HSE12s gives ordered Ba0.5Sr0.5F (R-3m, no. 166) ((0001) plane strained biaxially by +3%, remaining dimensions unchanged) a frequency of the lowest Γ-point optical mode (negative values denote imaginary frequencies) of 69.30 cm^-1.

PET-OMat-S (machine-learned potential) gives TiAl3-type Pd3In (I4/mmm, no. 139) (uniaxial [110] strain of +2.25%, laterally clamped) a frequency of the lowest Γ-point optical mode (negative values denote imaginary frequencies) of 114.9 cm^-1.

r2SCAN gives Zr2SiGeO8 (I-4m2, no. 119) (biaxially strained by +2% in the (110) plane) a frequency of the lowest Γ-point optical mode (negative values denote imaginary frequencies) of 134.5 cm^-1, a relative permittivity εr (electronic contribution, averaged over directions) of 4.053 and an isotropically averaged refractive index n(λ → ∞) of 2.013.

MACE-MPA-0 (machine-learned potential) gives ordered GaAs0.5Sb0.5 (P3m1, no. 156) (under uniaxial strain of -1.2% in the [11-20] direction) a frequency of the lowest Γ-point optical mode (negative values denote imaginary frequencies) of 38.06 cm^-1.